HSE06 ΔSCF on r²SCAN geometries gives the C_O–C_O center in alpha-aluminium oxide in R3̄c (charge +2, atom: Al with 4 O at 1.73 to 2.16 Å and 2 C at 2.06 to 2.07 Å, 2.1 Å from the defect) (remark: such values missed their lab check, which had only other elements) a core-level Al 2p binding-energy shift (relative to the perfect crystal) of 1.02 eV.